DFT results

| Formula | System | Functional | Remark | Result |
|---|---|---|---|---|
| freestanding ZrO$_2$ membrane with (110) faces and 12 cation layers, derived from the monoclinic P21/c polymorph | pristine surface | r²SCAN+rVV10 | this method missed its lab check | Δd_1,2/d$_{bulk}$ (cation layers counted from the surface, average of both surfaces) -16.2 %; Δd_2,3/d$_{bulk}$ (cation layers counted from the surface, average of both surfaces) 7.1 %; Δd_3,4/d$_{bulk}$ (cation layers counted from the surface, average of both surfaces) -4.5 %; Δd_4,5/d$_{bulk}$ (cation layers counted from the surface, average of both surfaces) 1.7 %; Δd_5,6/d$_{bulk}$ (cation layers counted from the surface, average of both surfaces) -1.3 %; Δd_6,7/d$_{bulk}$ (cation layers counted from the surface, average of both surfaces) 0.8 % |
| freestanding polar orthorhombic (Pmn2_1) HfO$_2$ (110) slab with 5 cation layers | hkl in the 3.4 × 5.1 × 3.8 Å cell setting, 2 H$_2$O/47 Å² adsorbed on each face | r²SCAN+rVV10 | not checked against measurements; sensitive to the arrangement of H | relaxation of the metal-layer spacing d_1,2 compared with the bulk crystal (first layer on the side with the higher vacuum energy level) -0.8 %; relaxation of the metal-layer spacing d_2,3 compared with the bulk crystal (first layer on the side with the higher vacuum energy level) 0.5 %; relaxation of the metal-layer spacing d_3,4 compared with the bulk crystal (first layer on the side with the higher vacuum energy level) 0.6 %; relaxation of the metal-layer spacing d_4,5 compared with the bulk crystal (first layer on the side with the higher vacuum energy level) -0.9 % |
| free-standing (101) slab of polar orthorhombic (Pca21) Hf$_{0.5}$Zr$_{0.5}$O$_2$ with 8 cation layers | polar c axis, alternating Hf/Zr planes, 2 × (F⁻ added to the positive face, O → F on the negative face) per 37 Å² surface cell | r²SCAN+rVV10 | not checked against measurements; it may have no barrier to the lower form; only metastable | expansion (+) or contraction (−) of the 1–2 cation layer spacing relative to bulk (numbering starts at the face the polarization points toward) -6.8 %; expansion (+) or contraction (−) of the 2–3 cation layer spacing relative to bulk (numbering starts at the face the polarization points toward) 2.6 %; expansion (+) or contraction (−) of the 3–4 cation layer spacing relative to bulk (numbering starts at the face the polarization points toward) -4.2 %; expansion (+) or contraction (−) of the 4–5 cation layer spacing relative to bulk (numbering starts at the face the polarization points toward) -2.5 %; expansion (+) or contraction (−) of the 5–6 cation layer spacing relative to bulk (numbering starts at the face the polarization points toward) 0.1 %; expansion (+) or contraction (−) of the 6–7 cation layer spacing relative to bulk (numbering starts at the face the polarization points toward) 10.3 % |